crystal & case & functional & remark & nuclear quadrupole coupling constant C_Q of ⁷¹Ga [MHz] \\
\hline
amorphous InGaZnO$_4$ cooled from the melt at 3 K/ps & Ga atom (bonded to 5 O at 1.86 to 2.29 Å), quenched, defect-free, sample ID 1 & HSE06 on r2SCAN geometries & such values missed their lab check; a learned potential made the glass & 14.0 \\